Compound & Symmetry & Case & Functional & Remark & Result \\
\hline
3C-SiC & F-43m & substitutional Zn on the C site, q = +1, S = 3/2, without phonon–carrier scattering, n_def = 1×10²⁰ cm⁻³ & HSE06 (partly with r2SCAN force constants) + T-matrix and Boltzmann transport & the same calculation in r2SCAN missed its lab check on dopants that give free carriers; leaves out scattering by the defect's spin or reorientation; may not be converged in the phonon mesh; from a small supercell, whose images affect the defect strongly & LTC at room temperature with the defect modelled solely by its mass difference ΔM 260 W m-1 K-1 \\
2H-AlN & - & substitutional C on the Al site, q = -1, C relaxed off-site, no electron–phonon scattering, defect density 1e20 cm⁻³, isotropic average & PBEsol (partly with r2SCAN force constants) + T-matrix and Boltzmann transport & the same calculation in r2SCAN missed its lab check on dopants that give free carriers; the defect's scattering is probably a little low & phonon thermal conductivity at room temperature with defect-induced force-constant changes but no mass difference 160 W m-1 K-1 \\